Calculated properties

cubic GaLi3N2 [Ia-3, no. 206], (110) biaxial strain, ε∥ = -3%, ε⊥ = 0 by r2SCAN+D3(BJ) => calculated direct gap Eg,dir 3.127 eV [observed: unstrained GaLi3N2 (Li3AlN2 type, Ia-3): optical gap = 4.15 eV (298 K, optical absorbance and photoacoustic)]
tetragonal Cd2STe [I-42d, no. 122] by DFT-HSE06 => calculated direct gap Eg,dir 1.594 eV